Simulation summary

With mBJ, we obtain for CaF2 [Fm-3m] a theoretical largest energy gap near the Fermi level of 10.29 eV and a theoretical E_gap (HOMO-LUMO) of 10.29 eV. When it is measured, the band gap is 12.5 eV.
Calculations on P on the Se site (next to 4 Cd) in Cd3Se2Te4Zn3 [Pm] (1 out of 4) with r2SCAN yield a theoretical largest energy gap near the Fermi level of 1.254 eV and a theoretical E_gap (HOMO-LUMO) of 0.000 eV.
With optB88-vdW, we obtain for Hf substituting for V in Ag3VSe4 [Pmn21] (1 in 4) a theoretical largest energy gap near the Fermi level of 0.490 eV and a theoretical E_gap (HOMO-LUMO) of 0.000 eV.
With HISS, we obtain for Fe on the Cu site in stannite-type CdCu2SnTe4 (1 out of 8) (remark: doubtful) a theoretical largest energy gap near the Fermi level of 1.072 eV.
Calculations on Cd on the Ni site in Ni2O4Si spinel (1 out of 8) with HISS yield a theoretical largest energy gap near the Fermi level of 5.741 eV, a theoretical E_gap (HOMO-LUMO) of 5.741 eV, a net magnetic moment of the simulation cell (spin only) of 14 μ_B and a largest local magnetic moment (spin contribution) of 1.774 μ_B.
Calculations on Ge on the Zn site in zinc tungsten oxide ZnWO4 [P2/c] (1 out of 4) with HISS (remark: doubtful) yield a theoretical largest energy gap near the Fermi level of 2.455 eV.
With WC, we obtain for As on the Se site in ordered Mg0.5Cd0.5Se [P-4m2] (1 out of 16) a theoretical largest energy gap near the Fermi level of 0.946 eV and a theoretical E_gap (HOMO-LUMO) of 0.023 eV.
With HSE06, we obtain for Mg on the Cd site in CdCu2GeTe4 [I-42m] (1 out of 4) (remark: doubtful) a theoretical largest energy gap near the Fermi level of 0.676 eV.
Calculations on the scandium indium nitride Sc2InN3 [P2/m] with HSE06 yield a theoretical largest energy gap near the Fermi level of 1.918 eV and a theoretical E_gap (HOMO-LUMO) of 1.918 eV.
With DD-RSH-CAM, we obtain for Ca substituting for Zn (site 1 of 8) in ZnS [P3m1] (1 in 24) a theoretical largest energy gap near the Fermi level of 4.048 eV and a theoretical E_gap (HOMO-LUMO) of 4.048 eV. When undoped ZnS (β, F-43m) is measured, the band gap is 3.6 eV (0 K).
With HSE06, we obtain for Cd on the Li site (site 2 of 2) in lithium scandium rhodium oxide Li2ScRhO4 [P2/m] (1 out of 8) a theoretical largest energy gap near the Fermi level of 2.242 eV, a theoretical E_gap (HOMO-LUMO) of 0.000 eV, a net magnetic moment of the simulation cell (spin only) of 1 μ_B and a largest local magnetic moment (spin contribution) of 0.184 μ_B.
With HSE06, we obtain for Se on the Te site (site 2 of 4) in lead tin telluride Pb5SnTe6 [P2/m] (1 out of 12) (remark: doubtful: the cells may differ in a second way, such as a distortion that only some of them made, so their differences needn't come from the stated change) a theoretical largest energy gap near the Fermi level of 0.931 eV and a theoretical E_gap (HOMO-LUMO) of 0.931 eV.